crystal & method & remark & formation energy per atom of monolayer 1 relative to the unstrained bulk metal (negative = wetting) [eV] & energy change per atom on transferring metal from its unstrained bulk to monolayer 2 [eV] & energy change per atom on transferring metal from its unstrained bulk to monolayer 3 [eV] & change in surface energy on adding the first monolayer, relative to the bulk metal [J/m2] & mean adatom binding energy in the first ML, gas-phase atom reference (positive = bound) [eV] & energy cost per atom of placing the first monolayer in the second layer, with the substrate's top layer above it [eV] \\
\hline
pseudomorphic Fe on Ir(100) & r2SCAN+rVV10 & this method missed its lab check on wetting & -0.33 & 0.00 & -0.06 & -0.73 & 5.22 & 0.09 \\